Compound & Space group & System & measured & Theory & Compression modulus [GPa] \\
\hline
ordered HgSe$_{0.25}$Te$_{0.75}$ & P3m1, trigonal & - & - & SevenNet-l3i5+D3(BJ) (machine-learned potential) & 39 \\
CaFe2Ni3 & P6/mmm & - & - & SevenNet-0 (machine-learned potential) & 126 \\
RhPtAg & P2/c, monoclinic & 2 + 2 superlattice & - & GGA-PBEsol & 217 \\
wurtzite GaP & P63mc & - & GaP (zincblende, F-43m): bulk modulus 88 GPa & GFN1-xTB (tight binding) & 69 \\
LiMgIr$_{4}$Sn$_{4}$ & P2$_{1}$/m, monoclinic & 2 + 2 superlattice & - & MACE-MPA-0 (machine-learned potential) & 119 \\
antifluorite magnesium methanide & - & - & bulk modulus 87 GPa (cubic) & PBEsol+D3 & 100 \\
HfSb$_{2}$ (hafnium diantimonide) & P4/nmm, tetragonal & - & - & PET-MAD-S 1.6 (machine-learned potential) & 90 \\
HfFeZn2Ag2 & Imm2 & 1 + 1 superlattice & - & r²SCAN & 122 \\
NiAl2 & Fm-3m & - & - & MACE-MPA-0 (machine-learned potential) & 108 \\
CdTiGa$_{2}$ & P4/mmm, tetragonal & - & - & DFT-LDA & 114 \\
U$_{2}$BiSbTe$_{2}$ & P2$_{1}$/m, monoclinic & 2 + 2 superlattice & - & MACE-MPA-0 (machine-learned potential) & 59 \\
V$_{6}$GaIr & Pm-3, cubic & 1 + 1 superlattice & - & MACE-MPA-0 (machine-learned potential) & 175 \\
WRh$_{2}$ & Cmcm, orthorhombic & - & - & SevenNet-0 (machine-learned potential) & 300 \\
Sc$_{4}$CuAuZnAl & R3m, rhombohedral & 1 + 1 superlattice & - & MACE-MPA-0 (machine-learned potential) & 76 \\
LiSeAsS & Pm, monoclinic & - & - & GGA-PBEsol & 37 \\
LiTaO$_{2}$ & P6$_{3}$/mmc, hexagonal & - & - & MACE-MPA-0 (machine-learned potential) & 172 \\